Computed values

Calculations on the reaction Si-N + HCl → Si-Cl + H-N of one molecule with one Si-N bond in non-crystalline SiCN hydrogenated to 21 at.% H (cell formula Si46N32C26H28) (at one 1.71 Å bond picked for a low transition state and as typical, with the attacked Si bonded to 1 H and 3 N, and the leaving N to 1 H and 2 Si at angles of 92° and 131° to the bond) with transition-state theory on r²SCAN+rVV10 (remark: not checked against measurements; the glass is a bond-switching model; this glass's gap and easiest reactions may be those of defects; the highest of 2 saddles; the attacked bond doesn't fully break; no tunnelling or back reaction) yield a lg k at 400 °C (rate constant k in s⁻¹, reactant molecule already beside the bond) of 11.5, a log10 per-bond rate (s⁻¹, equilibrated with 1 bar of gas, 400 °C) of 8.5, a lg k at 900 °C (rate constant k in s⁻¹, reactant molecule already beside the bond) of 11.9 and a log10 per-bond rate (s⁻¹, equilibrated with 1 bar of gas, 900 °C) of 7.3. Calculations on the reaction Cu(C2H4)* → Cu* + C2H4* on Al/Cu-terminated θ-CuAl2(101) with harmonic transition-state theory on RPBE//rev-vdW-DF2 yield a log10 of the forward rate coefficient in s⁻¹ at 200 °C of 6.0, a log10 of the forward rate coefficient in s⁻¹ at 300 °C of 7.0, a log10 of the forward rate coefficient in s⁻¹ at 400 °C of 7.7 and a log10 of the reverse rate constant in s⁻¹ at 300 °C, per site at unit coverages of 9.0. With RPBE//r²SCAN+rVV10, we obtain for the etch step Cl2(g) → Cl (held as an anion, near the surface but with no covalent bond to it) + Cl (on its neighbour Si and a further Ge), with the surface's Si-Ge parted (the first reaction of Cl2 near the Si-Si back bond of (*Ge)(*Si)SiCl2; once the site has reacted with 1 Cl2) on Cl-terminated Si0.5Ge0.5(100)-(2×1) surface with one Cl per dimer atom (1.22 nm² cell) (remark: r2SCAN+rVV10 missed its lab check on barriers; a higher saddle may lie on the way; another bond may react more easily; includes the strain of a crowded layer; one random arrangement of the alloy) an activation energy from the adsorbed state of 1.27 eV, a transition-state energy relative to the separated reactants of 1.41 eV, a transition-state energy relative to the final state, E_TS − E_FS of 0.18 eV and a highest overall barrier between any state and a later state on the energy profile of 1.41 eV. With optB88-vdW//rev-vdW-DF2, we obtain for Al(CH3)2Cl(ads) → Al(CH3)Cl(ads) + CH3(ads) on Ni2Al3(10-11) with Al termination (remark: this method puts whole depositions too far uphill) a ΔE_rxn (species adsorbed separately) of -0.27 eV. With r²SCAN, we obtain for platinum in an interstitial position (Pt_i) in Nb4N3 [I4/mmm, No. 139] a q_Bader(Pt) of -1.32 e, a magnetic moment on the Pt atom of 0 Bohr magnetons, a relaxation volume of 17.5 Å3, a closest Pt-Nb contact of 2.40 angstrom and a closest Pt-N contact of 3.09 angstrom. Calculations on the hafnium-magnesium pair (HfAl–MgAl) in α-Al2O3 (charge +1, spin 1/2, about C1 symmetry, nucleus: Al with 6 O at 1.81 to 2.00 Å, 1.84 Å from the atom with the most spin) with HSE06 yield a quadrupole coupling constant C_Q(²⁷Al) of -3.42 MHz, a η_EFG of 0.80, a N↑ − N↓ in the atom's Voronoi cell of -0.009 electrons, a spin-up minus spin-down s occupation in the atom's PAW sphere of -0.003 electrons, a l = 1 component of the spin population in the atom's PAW sphere of -0.005 electrons and a d-projected spin magnetization within the atom's PAW sphere of -0.002 electrons. Calculations on the band of the B-O stretch of O bonded to B and Si (mixed with the symmetric B-O stretch of OH bonded to B; one mode per cell) at the reacting site before the step B-O-H* + HfCl4 → B-O-HfCl3* + HCl (earlier: BCl3 binds at O-H and loses Cl as HCl, then H2O replaces the grafted group's Cl with OH, releasing HCl (twice)) on α-cristobalite SiO2(101) with 4.9 single silanols per nm² (1.6 nm² cell) with PBEsol (remark: not checked against measurements) yield an absolute IR intensity A per cell (E-field perpendicular to the surface) of 210 km/mol. With transition-state theory on rev-vdW-DF2//r²SCAN+rVV10, we obtain for the reaction Br* + H* → HBr(g) (recombinative desorption) at facing atoms of two dimer rows (Ge-Br and Ge-H) on otherwise H-covered Ge(001)-2×1 (2.56 nm² cell) (remark: r2SCAN+rVV10 missed its lab check on barriers; a spin crossing wasn't calculated; the products lie above the transition state) a log k (base 10, s⁻¹), 300 °C of -4.7, a log k (base 10, s⁻¹), 400 °C of -2.0 and a log k (base 10, s⁻¹), 500 °C of 0.0. With PBE0-D4//rev-vdW-DF2, we obtain for the sublimation 1/4 Li4(C4F9O)4(s) → LiC4F9O(g) (C4F9O has SMILES [O-]C(C(F)(F)F)(C(F)(F)F)C(F)(F)F) (molecular crystal, space group P21/c, 4 formula units per primitive cell) (remark: the same calculation in rev-vdW-DF2 missed its lab check on differences between like compounds; the molecule's bonding changes as it leaves the crystal) a sublimation energy excluding zero-point and thermal contributions of 187.6 kJ/mol and a ΔH_sub(298 K) estimated as ΔE_static − 2RT of 182.7 kJ/mol. Calculations on the aqueous cleavage of the Si-H bond of SiH(NH2)2-H (a cluster model of hydrogen-rich nitride or polysilazane) by water (3 further explicit waters, in pure water, associative path) with ωB97M-V/C-PCM//B3LYP-D4 (remark: this method missed its lab check; in ωB97M-V/SMD it lies below a neighboring minimum, so is no barrier from that side) yield a free energy at 25 °C of the second activated complex (2 hydrogen transfers) relative to the sum of the individual reactant free energies of 54.8 kJ/mol. Calculations on a C atom (bonded to 2 H, C and I) of intact adsorbed EtI on bare Co(0001) surface (coverage 1.19 per nm²) with PBEsol ΔSCF on r²SCAN+rVV10 geometries (remark: not checked against measurements; at best metastable, as a reacted form is lower) yield a core-level C 1s binding-energy shift (relative to C bonded to 2 H, C and I in gaseous EtI, after adding the adsorbate-free surface's work function) of -2.38 eV. Calculations on a surface Hf atom (bonded to 5 F and O, and to Cl of the adsorbate; 1.7 Å below the adsorbate-free surface's top heavy atom) beside reacted SiCl4 (split into Cl3Si (on O) and Cl (on Hf)) on amorphous HfO2 with 6.7 F per nm² (coverage 0.84 per nm²) with PBEsol ΔSCF on r²SCAN+rVV10 geometries (remark: its lab check passed, but had no case like this; one small patch, and a learned potential made the glass; the surface is metastable, as it has a lower form; other products may be lower; less sure for a transition metal in a compound) yield a Hf 4f7/2 chemical shift referenced to the substrate's own Hf 4f7/2 line of 1.07 eV. With r²SCAN, we obtain for an O atom (bonded to 1 In and 2 Ga; 3.02 Å from the defect) at an O vacancy (charge +2; the missing O was bonded to 3 In; nearest metals In at 2.7 Å, In at 2.7 Å, Ga at 2.8 Å, In at 2.9 Å and In at 3.2 Å) in amorphous indium gallium oxide with an atomic In:Ga ratio of 1:1 (remark: not checked against measurements; a learned potential made the glass; without the cell's charged background, about 0.2 eV higher per unit of positive charge; with the core hole its sign may differ) an O 1s BE shift (initial state only) vs. mean O BE of the defect-free film of 0.18 eV and a ΔE_B(O 1s, initial state) with respect to the same site in the defect-free cell of 0.22 eV. With rev-vdW-DF2, we obtain for H transfer to the surface (NH3* → NH2* + H*) on the Si-terminated TaSi2(10-12) slab with a preadsorbed N layer of 7.9 atoms nm⁻² (1.53 nm² cell) (remark: not checked against measurements; the surface itself rearranges; the search may have missed a lower arrangement of the layer; may include a further rebuilding of the surface) a ΔE_rxn (species adsorbed separately) of -1.02 eV. Calculations on an O atom (neighbours Ga at 1.83 Å (which has 4 O), In at 2.10 Å (6 O), In at 2.13 Å (6 O); 2.52 Å from the defect) at interstitial H (charge -1; as H on metal; nearest metals Ga at 1.7 Å, Zn at 1.7 Å, Ga at 2.4 Å, In at 2.9 Å and In at 2.9 Å) in amorphous In-Ga-Zn-O (In:Ga:Zn = 3:2:1) with r²SCAN (remark: such values missed their lab check; a learned potential made the glass; usually not the lowest form at this charge) yield an electric quadrupole coupling constant C_Q of the O-17 nucleus of 4.86 MHz and a quadrupolar asymmetry of 0.75. Calculations on the reaction SiH3CH3* → SiH2CH3* + H* on Co/Si-terminated CoSi(100) precovered with 20.5 Co per nm² (1.17 nm² cell) with RPBE//rev-vdW-DF2 (remark: only an estimate, as no saddle converged) yield an apparent activation barrier, referenced to the gas-phase reactant of -0.98 eV and a change in apparent activation energy relative to the clean surface, both measured from the gas phase of -0.68 eV. Calculations on rock-salt ZnO with 2.08% Hf substitution and 2.08% compensating cation vacancies (both per cation site) (stress-free, one quasi-random Zn46HfO48 cell) with HSE06 on r²SCAN+rVV10 geometries (remark: the same calculation in r2SCAN+rVV10 missed its lab check) yield a relative energy with respect to the wurtzite phase of 219.6 meV per formula unit. With rev-vdW-DF2, we obtain for the decomposition of chemisorbed or physisorbed CH3CCH to surface-bound CH3CC and H on Si/Ti-terminated Ti5Si3(0001) (remark: not checked against measurements; the program warned about an electronic state) a ΔE_rxn (species adsorbed separately) of -0.51 eV. With G0W0@ωB97X-D3(BJ)//ωB97X-D3(BJ), we obtain for gaseous W(NtBu)2(NMe2)2 (name: bis(tert-butylimido)bis(dimethylamido)tungsten (BTBMW)) (remark: not checked against measurements) an IE of occupied level 25, numbered from the top with degenerate levels merged of 27.0 eV. Calculations on the first transition state in the aqueous cleavage of the Si-O bond of Si(CH3)2-O in the ring Si(CH3)2O(SiH2O) (a cluster model of a low-k organosilicate) by H3PO4 (3 further explicit waters, etchant at 1 mol/L, associative path; at this point: Si-O forms) with B3LYP-D4/C-PCM yield a Si–O(leaving group) distance of 1.745 angstrom, an imaginary frequency magnitude of 59 cm-1, an interatomic distance r(Si-O) for the developing bond of 2.404 angstrom and a ∠(forming bond, bond to LG) of 80 deg. With PBE0-D3(BJ)//ωB97X-D3(BJ), we obtain for the gas-phase ligand exchange AlH(CH3)2 + Al(N(CH3)2)3 → AlH(N(CH3)2)(CH3) + Al(N(CH3)2)2(CH3) (remark: not checked against measurements) a Δ_rH(298 K) of -19.9 kJ/mol. Calculations on Ir on Si's site in beta-Si3N4 [P63/m] (charge 0, spin 1/2, about Cs symmetry, nucleus: Si with 4 N at 1.69 to 1.74 Å, 3.13 Å from the atom with the most spin, mean of 2 alike) with DD-PBE0 on HSE06 geometries (remark: the isotropic part lacks core polarization) yield a Si-29 contact hyperfine constant of -26.5 MHz and a ²⁹Si anisotropic HFCC A_aniso (A∥ = A_iso + 2A_aniso) of -1.92 MHz. Calculations on a near-interface V_O–H complex for Hf0.5Zr0.5O2/SiO2 on Si(001) (0.1 Å into the amorphous Hf0.5Zr0.5O2 from interface 2, the first interface of SiO2 with Hf0.5Zr0.5O2) with HSE06 (remark: one site in one model; the defect moves or rebonds away from this site; includes a wider rearrangement of the stack; a lower structure may be missing; the passivant doesn't stay bonded at the defect; its depth differs with its charge; not checked against measurements) yield a reaction energy ΔE for passivation with a reservoir of H2 molecules (Fermi level in the middle of the silicon band gap, negative when exothermic) of 0.37 eV. With PBE0-D3(BJ)/SMD//B3LYP-D4, we obtain for the aqueous cleavage of the Hf-O bond of Hf(OH)3-OAl(OH)2(H2O) (a cluster model of doped or mixed HfO2) by F⁻ (3 further explicit waters, etchant at 1 mol/L, a path on which the metal first binds the new group) (remark: this method missed its lab check; includes the metal's uptake of water; the metal may hold too few waters; forms with a further bridge, which can be much lower, were left out) a Gibbs free energy of TS2 (Hf–O bond cleavage) relative to the separated reactants at 25 °C of -31.8 kJ/mol. Calculations on the boron-boron pair (BBe–BBe) in wurtzite BeO (charge 0, C1 symmetry) with RPBE at r²SCAN's lattice yield a length of the shortest B–O bond at the defect center of 1.413 angstrom and an average B–O bond length (2 bonds) for the defect B atom farther from its nearest O of 1.514 angstrom. With rev-vdW-DF2, we obtain for the band of the C-Si stretch of SiH3 bonded to C (mixed with the symmetric Si-C stretch of C bonded to four Si; one mode per cell) at the reacting site after the step Si2H6(g) → SiH3* + SiH3* (at the two atoms of one dimer (bare Si and bare C)) on otherwise H-covered Si(001)-2×1 (2.4 nm² cell) (remark: the product may have lower forms) a ν̃_harm of 760 cm-1. With ωB97M-V/SMD//B3LYP-D4, we obtain for the aqueous cleavage of the Si-O bond of Si(OH)3-OPO(OH)2 (a cluster model of phosphosilicate glass) by HF with H3PO4 (3 further explicit waters, etchant at 1 mol/L, its parts already together, associative path) (remark: this method missed its lab check) a gas-phase electronic contribution to the activation free energy at 25 °C of 35.4 kJ/mol, a contribution of implicit solvation to the free energy of activation at 25 °C of 2.1 kJ/mol, a vibrational zero-point term in the activation Gibbs energy at T = 25 °C of 1.7 kJ/mol, a thermal enthalpy term in the activation free energy at 25 °C of -4.4 kJ/mol and an entropic barrier −TΔS‡ at 25 °C of 8.6 kJ/mol. Calculations on the dissociative (e,2e) reaction of gas-phase ZrCl4(PH3) leading to neutral ZrCl3(PH3) and the Cl⁺ ion with CCSD(T)//ωB97X-D3(BJ) (remark: not checked against measurements) yield a minimum energy thermochemically required for the reaction at 0 K of 17.63 eV. With optB88-vdW//rev-vdW-DF2, we obtain for the reaction Zr(cyclo[CCHCHCHCH])(CH3)2(Cp)* → Zr(CH3)2(Cp)* + cyclo[CCHCHCHCH]* on Si-terminated ZrSi2(021) (axes c < a < b) (remark: this method puts whole depositions too far uphill) a ΔE_rxn (species adsorbed separately) of -0.06 eV. With r²SCAN+rVV10, we obtain for the reaction CuCl(py)* + H* (on O) → Cu vacancy holding 1 H + CuCl(py)(g) (py = pyridine) at a top Cu atom (originally bonded to 1 O) on Cu2O (111) surface, no adsorbates (1.24 nm² cell) (remark: not checked against measurements; its electronic state is in doubt) a ΔE_des of the etch product of 2.96 eV. With HSE06-D3(BJ)//r²SCAN+rVV10, we obtain for the reaction Zn* + 2 F* + 2 NMe3(g) → Zn vacancy + ZnF2(NMe3)2(g) at a top Zn atom (originally bonded to 5 F) on ZnF2 (110) surface (1.65 nm² cell) (remark: not checked against measurements) an overall reaction energy, normalised to the number of atoms removed of 1.60 eV. Calculations on a tin-for-carbon substitution (SnC) in NbC [Fm-3m, No. 225] (rich limits set by the pure elements or spontaneous vacancies, ignoring other compounds) with r²SCAN (remark: not checked against measurements) yield a dissolution energy of Sn from bulk Sn (Nb-rich) of 7.29 eV and a dissolution energy of Sn from bulk Sn (C-rich) of 7.35 eV.